Simulation summary

Compound & System & Theory & Remark & Segregation energy from a substitutional site in bulk WSi2 (negative if bound) (most stable site) [eV] \\
\hline
substitutional Cl on W sites at the (114)[11̄0] symmetric tilt grain boundary of C11b-WSi₂ & area per solute atom of 0.82 nm² & RPBE & not checked against measurements; the solute relaxes over 1 Å off that site & -2.04 \\